Simulation summary

At the a mean-field microkinetic model on RPBE//rev-vdW-DF2 (worse than guessing on published processes) level, thermal ALD of Ru on Ru(0001) using Ru(CH2CHCHCH2)(CO)3 and HCOOH (doses: 10 Pa for 2 s then 100 Pa for 10 s, with 5 s purges) (remark: this model missed its lab check; the precursor already loosens a ligand as it lands; the model has no sink for the precursor's carbon, so any that stays limits growth; no growth of Ru, with solid C favoured; that may be false, as this functional puts deposition too far uphill) shows a net Ru growth per cycle (100 °C) of 0.00 atoms/nm², a net Ru growth per cycle (200 °C) of 0.00 atoms/nm² and a net Ru growth per cycle (300 °C) of 0.00 atoms/nm².